First-principles data

Formula, Space group, Theory, Result
Ti-Ta-Zn compound TiTaZn₄, #216, r2SCAN, magnitude of the spin contribution to the titanium magnetic moment in the presence of SOC 0.76 μB; magnitude of the spin contribution to the tantalum magnetic moment in the presence of SOC 0.47 μB
Ti-Sn compound Ti₅Sn, #189, r2SCAN, magnitude of the spin contribution to the titanium magnetic moment in the presence of SOC 0.38 μB; total spin magnetic moment with spin-orbit coupling 0.39 μB per formula unit